When monoclinic RuLiO3 in C2/m is calculated with r2SCAN, the bulk modulus is 103 GPa.
When monoclinic Ta2ZnO6 in C2 is calculated with PET-OMat-S (machine-learned potential), the bulk modulus is 99 GPa.
We ran PET-OMat-S+D3(BJ) (machine-learned potential) on Bi3InSe6 in Cmc21 and found that its bulk modulus is 46 GPa.
When hexagonal NiScMg in P-62m is calculated with PBEsol, the bulk modulus is 83 GPa.